cubic RuNb3 [Fm-3m], P = 15 GPa; DFT-PBEsol (remark: without LO-TO splitting); ω_max(Γ): 254 1/cm
tetragonal SbVO4 [I4_1/amd]; SevenNet-l3i5 (machine-learned potential) (remark: without LO-TO splitting); ω_max(Γ): 827 1/cm
rhombohedral Lu2AsBi [R-3m]; DFT-PBEsol (remark: without LO-TO splitting); ω_max(Γ): 172 1/cm
tetragonal CuRu3Si2 [P4/mmm]; PET-MAD-S 1.6 (machine-learned potential) (remark: without LO-TO splitting); ω_max(Γ): 372 1/cm
rhombohedral Nb4Zr [R-3m]; DFT-PBEsol (remark: without LO-TO splitting); ω_max(Γ): 186 1/cm
tetragonal CuBS2 [I-42d], (100) biaxial strain, ε = +2.25%; DFT-r2SCAN (remark: without LO-TO splitting); ω_max(Γ): 634 1/cm
cubic GaInTiY [F-43m]; MACE-MPA-0 (machine-learned potential) (remark: not the ground state; without LO-TO splitting); ω_max(Γ): 150 1/cm
cubic TlSr [Pm-3m], cell parameters taken from SrCd; DFT (LDA) (remark: without LO-TO splitting); ω_max(Γ): 105 1/cm
tetragonal Sn2YAl [I4/mmm]; HISS (remark: without LO-TO splitting); ω_max(Γ): 233 1/cm
TiRu2Ge [P4/mmm]; DFT-PBEsol (remark: without LO-TO splitting); ω_max(Γ): 263 1/cm
tetragonal ordered In0.5Al0.5P [P-4m2], (100) biaxial strain, ε = +3%; DFT-r2SCAN (remark: without LO-TO splitting); ω_max(Γ): 417 1/cm
trigonal RhKSe2 [P-3m1]; DFT-r2SCAN (remark: without LO-TO splitting); ω_max(Γ): 230 1/cm